DFT results

Calculations on CsLiO in Cmcm, orthorhombic with PBE+U+D3 yield a computed minimum direct energy gap of 1.558 eV.